MgZn₄S₃Te₂ [R3m, No. 160], (112̄0) facet, film 4.0 angstroms in thickness / HSE06 hybrid DFT / electron affinity 2.8 eV
Pt₂Bi₃Te [P3̄, No. 147], P atom occupying a Te lattice site, 1/6 substitution / optB88-vdW (remark: doubtful) / DOS within ~0.4 eV of EF 0.504 states/eV per atom
In₈P₅As₂Sb [Amm2, No. 38], neutral In vacancy (site 2 of 4), 32 atoms per supercell, pure elements as reference / GAM (remark: doubtful: it includes the strain energy of another functional's geometry) / formation energy 1.3 eV
Ba₂SnPb₃Te₆ [Cm, No. 8] / r2SCAN meta-GGA / ρ_calc 6.575 g/cc / mean nearest-neighbour distance 3.300 Å / lattice parameter a 24.64 Å / lattice constant b 4.726 Å / c-axis length 8.188 Å / β (conventional cell) 109.4 deg
BaTiBi₃ [P6₃/mmc, No. 194], (101̄0) facet, film 13.0 angstroms in thickness / HSE06 hybrid DFT / DOS within ~0.2 eV of EF 0.456 states/eV per atom
Cu3Ag2Cd [Cmmm] / GGA-PBEsol / DOS within ~0.4 eV of EF 0.287 states/eV per atom
Sc₃Hf₅N₈ [R3̄m, No. 166], neutral Hf vacancy (site 2 of 3), supercell of 32 atoms / r2SCAN+SOC / DOS within ~0.4 eV of EF 0.197 states/eV per atom
In₂AlSb₃ [P1, No. 1], Se atom occupying a Sb lattice site (next to 3 Al, 1 In and 2 Sb), 1/18 substitution / PET-OMat-S (machine-learned potential) / ΔE_sub -0.3 eV